{"compound": "a 4-atom Pd cluster on α-cristobalite SiO2(101) with 4.9 F per nm²", "system": "lowest form found, unreacted with the surface", "method": "DFT (PBEsol)", "remark": "the same calculation in r2SCAN+rVV10 missed its lab check", "energy per atom relative to the bulk metal [eV]": 2.36, "binding energy per atom against free atoms (positive if bound) [eV]": 2.08, "energy to split into adsorbed clusters of 2 and 2 atoms [eV]": 3.26}